Calculated properties

Crystal  Case  Theory  Remark  Result
Al,Y-codoped t-HfO2 (P42/nmc) with 3.12% Al and 3.12% Y on the cation sublattice and 1.56% of O sites vacant for charge compensation  stress-free, one quasi-random Hf30AlYO63 cell  DFT-PBEsol  the same calculation in r2SCAN+rVV10 missed its lab check; the tetragonal cell is distorted, and is tetragonal only on average  energy relative to the polar Pca21 phase 25.0 meV per formula unit
an extra Ta atom in amorphous Si2N2O  Fermi level at mid-gap  DFT (r2SCAN)  not checked against measurements; a learned potential made the glass; the guest binds to a flaw of the glass in some cells  most stable charge state 1 e